Computed values

Within PBEsol ΔSCF on r2SCAN+rVV10 geometries, a surface F atom (bonded to Al, and to Al of the adsorbate; level with the adsorbate-free surface's top heavy atom; one of 2 alike) beside reacted AlCl3 (split into AlCl2 (on Al and F) and Cl (on Al)) on AlN(0001) with 3/4 ML of F (1 ML = one per top-layer Al atom) (coverage 1.00 per nm²) (remark: its lab check passed, but had no case like this; the slab has an unscreened polarization field; the slab's own field lowers the top's lines by roughly 0.55 eV against the substrate's; other products may be lower) is found to have a F 1s binding energy (referenced to the vacuum level of the adsorbate-free surface, calibrated to one measured line) of 693.59 eV.
Within HSE06 ΔSCF on r2SCAN geometries, N on O's site next to S on O's site in alpha-quartz SiO2 (P3221) (charge +1, atom: N with 1 S at 1.74 Å and 2 Si at 1.76 to 1.77 Å, part of the defect) (remark: such values missed their lab check) is found to have a N 1s core-level binding energy shift relative to substitutional N on the O site in charge state -1 of 5.92 eV.